r²SCAN run on Gd16Bi15AlO48 [R3, no. 146] (remark: the magnetic order is undecided) finished: highest magnetic moment on any atom = 6.88 Bohr magnetons, μ_0M_s = 0.00 T, energy change from FM to the most stable non-FM ordering = -3 meV per magnetic atom
r²SCAN run on V4W5Mo2 [C2/m, no. 12] finished: ρ = 13.33 g/cm^3, decomposition energy (negative if stable) = 36 meV atom⁻¹, cohesive energy = 6.42 eV per atom, DOS at the Fermi level = 0.59 per eV per atom